DFT results

We ran HISS on Al3BN2P2 [P-4m2] (+1.6% biaxial strain in the (001) plane) and found that its volume per atom is 12.9 Å³/atom.
When ZnP [P-1] is calculated with DFT-PBEsol, the ΔHf is -0.13 eV/atom.
When V2GaC [R-3m] is calculated with DFT-HSE06 (remark: doubtful: it includes the strain energy of another functional's geometry), the energy per atom referenced to the R3m structure is 70.43 meV atom⁻¹.
We ran DFT-PBEsol on CdRhPdZn [F-43m] and found that its incompressibility is 166 GPa.
When NiCuSb2 [P-3m1] is calculated with rev-vdW-DF2, the D(E) averaged from about 0.2 eV below to about 0.2 eV above EF is 0.413 states/eV per atom and the average band velocity magnitude at EF is 6.914 10⁵ m/s.
When Mg2YAs2 [P-3m1] is calculated with BLYP, the D(E) averaged from about 0.2 eV below to about 0.2 eV above EF is 0.400 states/eV per atom.
We ran HSE06+D3 on NaAlP2Se6 [C2] and found that its calculated electronic band gap is 2.95 eV.
When Ti3Ru [Fm-3m] is calculated with DFT-PBEsol, the lowest q = 0 optical phonon frequency ν_opt (minus sign if imaginary) is 171.7 cm-1.
When Sr2SiO4 (strontium orthosilicate) [I4/mmm] is calculated with PET-OMat-S (machine-learned potential), the lowest q = 0 optical phonon frequency ν_opt (minus sign if imaginary) is 144.9 cm-1, the lattice thermal conductivity at 300 K, averaged over x, y and z is 8.021 W/m-K, the κL perpendicular to c at 300 K is 8.868 W/m-K, the lattice contribution to the c-axis thermal conductivity at 300 K is 6.327 W/m-K and the mean phonon thermal conductivity κph at 300 K, excluding phonon-isotope scattering is 8.045 W/m-K.
We ran BLYP+D3(BJ) on CuF3 [P6322] and found that its lowest q = 0 optical phonon frequency ν_opt (minus sign if imaginary) is 145.7 cm-1.
When NiSe2 (nickel diselenide) [P-3m1] (+2.4% biaxial strain in the (0001) plane, other dimensions held) is calculated with rVV10, the lowest q = 0 optical phonon frequency ν_opt (minus sign if imaginary) is 108.2 cm-1.
We ran r2SCAN+SOC on WMo2Ru5 [Fmm2] and found that its volume per atom is 14.3 Å³/atom.
When NaPbTlBr6 [P312] is calculated with DFT-r2SCAN, the direction-averaged hole mass mh (harmonic mean) is 1.826 mₑ.
We ran DFT (LDA) on InGeBi [Cm] and found that its D(E) averaged from about 0.2 eV below to about 0.2 eV above EF is 0.526 states/eV per atom and its average band velocity magnitude at EF is 10.29 10⁵ m/s.
When TlHgRhI6 [P312] is calculated with r2SCAN+D3(BJ)-ATM+SOC, the calculated electronic band gap is 0.74 eV.
We ran GFN1-xTB (tight binding) on In3Al2P4Sb [R3m] (+1.5% biaxial strain in the (0001) plane) and found that its strain-induced change in total energy is 4.168 meV atom⁻¹ and its mean in-plane stress σ∥ (positive = tensile) is 1.752 GPa.
We ran DFT-r2SCAN on Pb2Ge2STe3 [R3m] (+2.4% biaxial strain in the (0001) plane) and found that its strain-induced change in total energy is 7.442 meV atom⁻¹ and its mean in-plane stress σ∥ (positive = tensile) is 1.651 GPa.
When CaV2Ga4 [I4/mmm] is calculated with DFT-r2SCAN, the room-temperature resistivity is 33.8 μΩ·cm.
When Zr2V2C3Si [Imm2] is calculated with DFT-PBEsol, the D(E) averaged from about 0.2 eV below to about 0.2 eV above EF is 0.436 states/eV per atom.
When PdRu7Si4 [I-42m] is calculated with PET-OMat-S (machine-learned potential) (remark: without LO-TO splitting), the highest optical phonon frequency at Γ is 381 cm-1.
We ran LAK on Ti3Ru4Cu [Pmmm] and found that its D(E) averaged from about 0.2 eV below to about 0.2 eV above EF is 0.608 states/eV per atom.
We ran DFT-PBEsol on YTi2Al4 [I4/mmm] and found that its D(E) averaged from about 0.2 eV below to about 0.2 eV above EF is 1.029 states/eV per atom, its arithmetic mean of the Voigt and Reuss shear moduli is 64.68 GPa, its E_Hill is 159.7 GPa, its elastic constant C11 is 171.6 GPa, its elastic constant C12 is 79.92 GPa and its elastic constant C13 is 63.30 GPa.
We ran DFT-r2SCAN on NbCu2Al3 [P4/mmm] and found that its ΔHf is -0.25 eV/atom.
When Sr2Ga3Al [P-6m2] is calculated with DFT-r2SCAN, the free-carrier plasma energy averaged over all directions is 3.739 eV, the in-plane Drude plasma frequency is 4.208 eV, the c-axis Drude plasma frequency is 2.555 eV, the (ρλ)_avg over directions is 21.54 10⁻¹⁶ Ω m², the product of resistivity and electron mean free path in the ab plane is 17.37 10⁻¹⁶ Ω m² and the ρλ figure of merit for c-axis transport is 41.41 10⁻¹⁶ Ω m².
We ran DFT-r2SCAN on SrAlF6 [Fm-3m] (remark: without LO-TO splitting) and found that its highest optical phonon frequency at Γ is 593 cm-1.
When Y2ScAg3 [P4/mmm] is calculated with DFT-r2SCAN, the volume per atom is 22.5 Å³/atom.
We ran DFT (LDA) on RhCd2 [P4/mmm] and found that its volume per atom is 19.8 Å³/atom.
When Ga3B2As5 [Imm2] is calculated with DFT-PBEsol, the calculated Eg (direct) is 0.579 eV.
When MgHgSn2As3P [P1] is calculated with DFT (LDA), the volume per atom is 26.3 Å³/atom.
When Al2Ga2Sb3As [P3m1] is calculated with HISS+SOC, the calculated Eg (direct) is 0.674 eV.
We ran DFT-PBEsol on Mg4MoTeO10 [Amm2] and found that its volume per atom is 12.1 Å³/atom.
When BeHg2STe2 [P3m1] is calculated with DFT-r2SCAN, the ρ_calc is 6.843 g cm⁻³, the mean nearest-neighbor separation is 2.550 Å, the a-axis lattice constant is 4.258 Å, the c-axis lattice parameter is 10.78 Å and the mean distance d_avg of the 4 nearest atoms from the Be site is 2.481 Å.